Computed values

Ca₂ZrPt₄Ga₃ [P4̄m2, tetragonal] by DFT-r2SCAN → interband ε_2 at 3 eV 8.7, interband ε_2 at 5 eV 7.3
CaNi₂Ga₂B [P4/mmm, tetragonal] by DFT-r2SCAN → interband ε_2 at 0.5 eV 44, interband ε_2 at 0.75 eV 19, interband ε_2 at 1 eV 20, interband ε_2 at 1.25 eV 25, interband ε_2 at 1.5 eV 12, interband ε_2 at 2 eV 13